Simulation summary

Calculations on a self-supporting film (orientation (111), thickness 0.56 nm) of PtAl [P2_13] ([10-1] transport at 300 K, 8 atomic planes, top and bottom surfaces differ, upper one terminated by Pt and cut 0.87 Å above the nearest underlying Al plane) with DFT (r2SCAN) (remark: not checked against measurements) yield a Sharvin conductance per width GSh/W at a Fermi-level offset of -0.2 eV of 3.30 G₀/nm, a Sharvin conductance per width GSh/W at a Fermi-level offset of -0.1 eV of 3.75 G₀/nm, a Sharvin conductance per width GSh/W at a Fermi-level offset of +0.1 eV of 2.46 G₀/nm and a Sharvin conductance per width GSh/W at a Fermi-level offset of +0.2 eV of 2.46 G₀/nm. With PBEsol on rescaled r2SCAN geometries, we obtain for a self-supporting film (orientation (111), thickness 0.66 nm) of Rh [Fm-3m] (3-atomic-layer film with current flowing along [10-1] at 300 K) (remark: not checked against measurements) a Sharvin conductance per width GSh/W at a Fermi-level offset of -0.2 eV of 19.1 G₀/nm, a Sharvin conductance per width GSh/W at a Fermi-level offset of -0.1 eV of 18.8 G₀/nm, a Sharvin conductance per width GSh/W at a Fermi-level offset of +0.1 eV of 17.5 G₀/nm and a Sharvin conductance per width GSh/W at a Fermi-level offset of +0.2 eV of 17.9 G₀/nm.